{"formula": "otherwise H-passivated (110) surface of Si", "case": "band of the Ge-H stretch of GeH3 bonded to Si (one mode per cell) at the reacting site after the step GeH4(g) → GeH3* + H* (at two bonded surface atoms (bare Si and bare Si)), in-plane cell area of 1.3 nm²", "xc": "rev-vdW-DF2", "remark": "the product may have lower forms", "harmonic wavenumber [cm-1]": 2089}
{"formula": "amorphous SiO2 with a surface OH density of 4.1 nm⁻²", "case": "band of the antisymmetric C-H stretch of CH3 bonded to N (the 2nd highest in wavenumber of 3 such; one mode per cell) at the reacting site after the step O-H* + O-Hf(C5H5)(NMe2)2* → (O)2Hf(C5H5)(NMe2)* + HNMe2 (earlier: HfCp(NMe2)3 binds at O-H and loses NMe2 as HNMe2), in-plane cell area of 1.5 nm²", "xc": "rev-vdW-DF2", "remark": "such values missed their lab check in r2SCAN+rVV10; one small patch, and a learned potential made the glass; the product may have lower forms", "harmonic wavenumber [cm-1]": 2982}